According to DFT-PBEsol, antifluorite rubidium telluride has a lowest optical phonon at the zone centre (negative if imaginary) of 71.76 cm⁻¹.